DFT (r2SCAN) gives Mn₃Co (Immm) an E_f of 0.0 eV atom⁻¹.
SG4 predicts that BaSrAl2F10 (Imm2) (remark: doubtful: it includes the strain energy of another functional's geometry) has an E_f of -3.4 eV atom⁻¹.
rev-vdW-DF2 predicts that Co2NiAl (P4/mmm) (remark: doubtful: it includes the strain energy of another functional's geometry) has an E_f of -0.3 eV atom⁻¹.
DFT (r2SCAN) gives TaNbO₅ (Pm) an E_f of -3.0 eV atom⁻¹.